crystal & system & method & remark & result \\
\hline
Sr and Zr co-doped wurtzite GaN (12.5% and 12.5% of cation sites, respectively) & stress-free, one quasi-random Ga36Sr6Zr6N48 cell, single domain & r²SCAN+rVV10 & this method missed its lab check & piezo coefficient d33 6.4 pm/V; piezo coefficient d31 -3.1 pm/V; piezo coefficient d15 -4.9 pm/V; d33,f piezo coefficient of a clamped thin film (c-axis direction) 3.85 pm/V \\
wurtzite AlN alloyed with Be at 4.17% of the metal sites and O at 4.17% of the non-metal sites & stress-free, one quasi-random Al46Be2N46O2 cell, single domain & DFT (PBEsol) & the same calculation in r2SCAN+rVV10 missed its lab check & piezo coefficient d33 6.1 pm/V; piezo coefficient d31 -2.4 pm/V; piezo coefficient d15 -2.7 pm/V; d33,f piezo coefficient of a clamped thin film (c-axis direction) 4.64 pm/V \\
Sc-substituted wurtzite AlN (41.7% of all cation sites) with neighboring c-plane cation layers filled one by one & stress-free, Al28Sc20N48 cell, single domain & r²SCAN+rVV10 & - & piezo coefficient d33 12.9 pm/V; piezo coefficient d31 -5.3 pm/V; piezo coefficient d15 -4.7 pm/V; d33,f piezo coefficient of a clamped thin film (c-axis direction) 7.18 pm/V \\
Pca2₁ ZrO$_2$ with 6.25% Gd on cation sites, compensated by vacancies on 1.56% of O sites & stress-free, one quasi-random Zr30Gd2O63 cell, single domain, axis 1 the long one and 3 along the polarization as counted from fluorite & DFT (LDA) & not checked against measurements & piezo coefficient d33 -3.1 pm/V; piezo coefficient d31 4.4 pm/V; piezo coefficient d32 -4.8 pm/V; piezo coefficient d15 1.2 pm/V; piezo coefficient d24 13.2 pm/V; d33,f piezo coefficient of a clamped thin film (c-axis direction) -3.32 pm/V \\
Li and P co-doped wurtzite AlN (8.33% and 8.33% of cation sites, respectively) & stress-free, one quasi-random Al40Li4P4N48 cell, single domain & DFT (PBEsol) & the same calculation in r2SCAN+rVV10 missed its lab check & piezo coefficient d33 7.4 pm/V; piezo coefficient d31 -2.9 pm/V; piezo coefficient d15 -3.1 pm/V; d33,f piezo coefficient of a clamped thin film (c-axis direction) 5.24 pm/V \\
ZnO (wurtzite), Be content 16.7% of cation sites & stress-free, one quasi-random Zn40Be8O48 cell, single domain & hybrid DFT (HSE06) & the same calculation in r2SCAN+rVV10 missed its lab check & piezo coefficient d33 7.6 pm/V; piezo coefficient d31 -3.8 pm/V; piezo coefficient d15 -7.5 pm/V; d33,f piezo coefficient of a clamped thin film (c-axis direction) 4.27 pm/V \\
wurtzite Ga0.75Sc0.25N with In on 8.33% of the cation sites & stress-free, one quasi-random Ga32Sc12In4N48 cell, single domain & DFT (LDA) & the same calculation in r2SCAN+rVV10 missed its lab check & piezo coefficient d33 10.0 pm/V; piezo coefficient d31 -4.1 pm/V; piezo coefficient d15 -4.1 pm/V; d33,f piezo coefficient of a clamped thin film (c-axis direction) 6.12 pm/V \\
charge-compensated Al/Ce co-doped polar orthorhombic ZrO$_2$ (Pca2_1) with Al on 6.25% and Ce on 3.12% of cation sites and vacancies on 1.56% of O sites & stress-free, one quasi-random Zr29Al2CeO63 cell, single domain, axis 1 the long one and 3 along the polarization as counted from fluorite & r²SCAN+rVV10 & not checked against measurements & piezo coefficient d33 -3.4 pm/V; piezo coefficient d31 -1.6 pm/V; piezo coefficient d32 -3.2 pm/V; piezo coefficient d15 -1.9 pm/V; piezo coefficient d24 11.1 pm/V; d33,f piezo coefficient of a clamped thin film (c-axis direction) -4.91 pm/V \\
wurtzite-type AlN with La substituting 25% of the cations in c-axis-oriented columns & stress-free, Al36La12N48 cell, single domain & r²SCAN+rVV10 & this method missed its lab check & piezo coefficient d33 3.3 pm/V; piezo coefficient d31 -1.8 pm/V; piezo coefficient d15 -7.1 pm/V; d33,f piezo coefficient of a clamped thin film (c-axis direction) 2.48 pm/V \\
wurtzite Al0.67Sc0.33N with Be on 4.17% of the cation sites and O on 4.17% of the anion sites & stress-free, one quasi-random Al30Sc16Be2N46O2 cell, single domain & hybrid DFT (HSE06) & the same calculation in r2SCAN+rVV10 missed its lab check & piezo coefficient d33 23.0 pm/V; piezo coefficient d31 -8.2 pm/V; piezo coefficient d15 -2.1 pm/V; d33,f piezo coefficient of a clamped thin film (c-axis direction) 12.78 pm/V \\
charge-compensated Al/Ge co-doped polar orthorhombic Hf$_{0.5}$Zr$_{0.5}$O$_2$ (Pca2_1) with Al on 6.25% and Ge on 3.12% of cation sites and vacancies on 1.56% of O sites & stress-free, one quasi-random Zr15Hf14Al2GeO63 cell, single domain, axis 1 the long one and 3 along the polarization as counted from fluorite & r²SCAN+rVV10 & not checked against measurements; uncertain, as one strain is very soft & piezo coefficient d33 -2.4 pm/V; piezo coefficient d31 -7.4 pm/V; piezo coefficient d32 -2.2 pm/V; piezo coefficient d15 -8.3 pm/V; piezo coefficient d24 12.3 pm/V \\
polar orthorhombic (space group No. 29, Pca2_1) Hf$_{0.5}$Zr$_{0.5}$O$_2$ containing W on 6.25% of cation sites and compensating cation-site vacancies on 3.12% of cation sites & stress-free, one quasi-random Zr15Hf14W2O64 cell, single domain, axis 1 the long one and 3 along the polarization as counted from fluorite & DFT (LDA) & not checked against measurements & piezo coefficient d33 -3.1 pm/V; piezo coefficient d31 -2.2 pm/V; piezo coefficient d32 -1.7 pm/V; piezo coefficient d15 -2.1 pm/V; piezo coefficient d24 7.4 pm/V; d33,f piezo coefficient of a clamped thin film (c-axis direction) -4.46 pm/V \\